DFT results

* Cu2 Sc1 Sn3 (P6/mmm), in the ScCu₂Al₃ lattice: r²SCAN avg. NN distance rNN 2.581 Å, mean distance between the tin site and the 8 closest atoms 2.548 Å
* C2 Sb1 Ti4 Zn1 (P6̄m2), in the Ti₄AuC₂Sb lattice: r²SCAN avg. NN distance rNN 2.319 Å, mean distance between the zinc site and the 12 closest atoms 3.002 Å